DFT results

formula; space group; functional; formation energy [eV per atom]
rhombohedral MgGe(BO3)2; R-3; DFT-r2SCAN; -2.48
orthorhombic Sc2Se3; Pnma; r²SCAN+rVV10; -1.88
triclinic In5GeSb3Te; P1; r²SCAN+rVV10; -0.20
rhombohedral NiTa8C4S8; R-3m; DFT-r2SCAN; -1.01